formula  symmetry  case  theory  mean atomic volume [Å³/atom]
ZrPd2O6  #162  -  MS2  11.3
In2PAs  #156  -  DFT (PBEsol)  26.8
Y2CoPt3Si4  #115  -  DFT (PBEsol)  16.3
Ca2TiRh3  #166  -  DFT (PBEsol)  17.9
Y3Ni3Sn  #63  -  MACE-MPA-0 (machine-learned potential)  20.4
GeSi5  P3m1  +1.2% uniaxial strain along [11-20]  DFT (LDA)  20.3
Y3P2  #166  -  DFT (r2SCAN)  26.4
U2Mo  I4/mmm  -  optPBE-vdW  19.4